First-principles data

At the rVV10 level, AlSeCl (P3m1) shows a maximum zone-centre phonon frequency ω$_{max}$ of the modelled cell of 539.8 cm-1. At the DFT (PBEsol) level, Ga$_{4}$AlN$_{2}$As$_{3}$ (No. 160) (biaxially strained by +0.5% in the (0001) plane) shows a lowest zone-center optical phonon frequency (negative if imaginary) of 45.67 cm-1.